DFT results

1. KNa2Ag3P2 (No. 166), neutral Na_K, 32-atom host supercell, chemical potentials taken from the elemental phases: r2SCAN+D3(BJ) (remark: doubtful: it includes the strain energy of another functional's geometry) defect formation energy 0.59 eV
2. orthorhombic beryllium silicon nitride(010) surface, 5.7 Å thick film: HSE06 theoretical smallest direct gap 5.444 eV
3. BaAg2Al (P63/mmc), Pd substituting for Ag, 1 in 16: HSE06 density of states within about 0.4 eV of the Fermi level 0.466 states/eV per atom
4. ordered Hf0.5Ti0.5SSe (No. 12), nanosheet, 2 ML: HSE06+D3 mean distance to the nearest neighbour 2.488 Å, height between the outermost atoms 9.281 Å, mean spacing of the layers 6.162 Å
5. Y2ScIn3Se6 (No. 12): PET-OMat-S (machine-learned potential) shear modulus (Hill average) 21.35 GPa, Young's modulus (Hill average) 54.03 GPa, Poisson's ratio (Hill average) 0.265, longitudinal speed of sound in a polycrystal 3.596 km/s, transverse speed of sound in a polycrystal 2.033 km/s, elastic Debye temperature 222.0 K
6. Ba4Si2Te7S (Pm): SCAN (remark: doubtful: it includes the strain energy of another functional's geometry) energy of mixing from Ba2SiS4 and Ba2SiTe4 in the Ama2 structure -20.31 meV/atom
7. TiVO4 (No. 109): PBEsol volume 10.0 Å³/atom
8. C (P6/mmm), neutral H interstitial, 72-atom cell, from the pure elements: MACE-MPA-0 (machine-learned potential) (remark: doubtful: it includes the strain energy of another functional's geometry) defect formation energy 2.24 eV
9. Heusler MnCo2Ge, Zn_Mn, 1 out of 8: r2SCAN+rVV10 substitution energy 1.37 eV
10. Na4MgSi2Se6 (No. 5): PBEsol energy of formation -0.95 eV/atom
11. Y4CuSn8 (No. 25): rev-vdW-DF2 (remark: doubtful) density of states within about 0.4 eV of the Fermi level 0.375 states/eV per atom
12. B2 PdAl (Pm-3m), Na substituting for Pd, 1 in 16: PBEsol substitution energy 2.84 eV